First-principles data

| Formula | Space group | Case | Method | Remark | Result |
|---|---|---|---|---|---|
| hexagonal cesium magnesium iodide | P6₃/mmc | - | r²SCAN+D4 | doubtful: it includes the strain energy of another functional's geometry | enthalpy of formation -1.7 eV/atom |
| IrCo2Pt | R-3m | (11-20) surface, 5.3 Å film | SOGGA | - | magnetic moment 1.2 μ_B/atom |